DFT results

monoclinic hafnium oxide, pair made of Sr replacing Hf and S replacing O, charge -1, spin 1/2, on the O site with 3 Hf at a mean 2.08 Å, about C1 symmetry, nucleus: O with 3 Hf at 2.06 to 2.25 Å and 1 S at 2.33 Å, 2.33 Å from the atom with the most spin
functional: PBEsol on HSE06 geometries
remark: this charge is never the stable one
isotropic ¹⁷O hyperfine coupling a: -39.7 MHz
axial ¹⁷O hyperfine coupling b (A∥ = a + 2b): -42.5 MHz
quadrupole coupling eQVzz/h of ¹⁷O: -2.81 MHz
net spin on the atom (in its Voronoi cell): 0.266 electrons

monoclinic ZrO2 [P21/c], Al on Zr's site next to Ta on Zr's site, charge -1, spin 1/2, about C1 symmetry, nucleus: O with 3 Zr at 2.14 to 2.26 Å and 1 Ta at 2.21 Å, 2.21 Å from the atom with the most spin
functional: hybrid DFT (HSE06)
isotropic ¹⁷O hyperfine coupling a: 3.29 MHz
axial ¹⁷O hyperfine coupling b (A∥ = a + 2b): -2.31 MHz
quadrupole coupling eQVzz/h of ¹⁷O: -1.52 MHz
field-gradient asymmetry η: 0.49
net spin on the atom (in its Voronoi cell): 0.035 electrons
net p spin on the atom (in its PAW sphere): -0.001 electrons

alpha-Al2O3 [R-3c], Zn on Al's site next to a vacancy of O, charge 0, spin 1/2, about C1 symmetry, nucleus: O with 4 Al at 1.85 to 2.01 Å, 4.01 Å from the atom with the most spin
functional: DD-PBE0 on HSE06 geometries
isotropic ¹⁷O hyperfine coupling a: -27.3 MHz
axial ¹⁷O hyperfine coupling b (A∥ = a + 2b): -4.61 MHz
quadrupole coupling eQVzz/h of ¹⁷O: 2.94 MHz
net spin on the atom (in its Voronoi cell): 0.031 electrons